Calculations on SnI2 (stannous iodide) (P42/mnm) with DFT (r2SCAN) yield a formation enthalpy of -0.5 eV per atom. In experiments on SnI2 (monoclinic, C2/m), the formation enthalpy is -144 kJ/mol.
With hybrid DFT (HSE06), we obtain for CaSO4 (anhydrous calcium sulfate) (Pnma) a calculated band gap Eg of 7.9 eV.
Calculations on SnO(SeO3) (Pc) with r²SCAN+rVV10 yield a mean atomic volume of 13 Å³ per atom.
Calculations on RbNaAl2(CN2)4 (P21212) with hybrid DFT (HSE06) yield a calculated band gap Eg of 4.6 eV.
Calculations on LiBe2AlSe4 (I-4) (temperature: 300) with DFT (r2SCAN) yield a phonon thermal conductivity κph in the direction where it is highest, from the Boltzmann equation with r2SCAN at 300 K of 25.10 W/(m·K), an isotope-pure κph at T = 300 K, averaged over directions (BTE, r2SCAN) of 27.90 W/(m·K), a Γ_4ph/Γ_total of heat-carrying phonons at 300 K (r2SCAN, BTE) of 7.1 %, a r2SCAN BTE mean free path Λ50 at 50% thermal conductivity accumulation at 300 K of 165.9 nm, a r2SCAN-BTE κl ∥ a at 300 K of 25.10 W/(m·K) and a lattice thermal cond. κ_latt ∥ b (T = 300 K, r2SCAN, Boltzmann eq.) of 25.10 W/(m·K).
With DFT (r2SCAN), we obtain for the (10-10) surface of CaAsPO6 (P-6c2) an E_surf of 0.7 J m-2.
With r²SCAN+rVV10, we obtain for the (102) surface plane of (As2)(As4S4) (P-4m2) an E_surf of 0.1 J m-2.
With r²SCAN+rVV10, we obtain for RbSbTeSe (P1) a formation enthalpy of -0.7 eV per atom.
Calculations on Pb4HfTiO8 (P-4b2) with an independent-particle absorption spectrum (r²SCAN, shifted to HSE06's gap) yield a calculated absorption onset offset E_onset − Eg of 0.35 eV, a refractive-index anisotropy at 589 nm of 0.039 and an optical constant n at 589 nm of 2.37.
Calculations on RuAsP (Pmn21) with r²SCAN with the gap of HSE06, with independent particles yield a film extinction coefficient at 365 nm of 1.55 and a refractive index n of the film at 365 nm of 4.57.
Calculations on the (301) surface plane of PbMoO4 (lead molybdenum oxide) (I41/amd) with DFT (r2SCAN) yield an E_surf of 0.3 J m-2.
With OFR2, we obtain for VCoAs (F-43m) a calculated band gap Eg of 0.0 eV.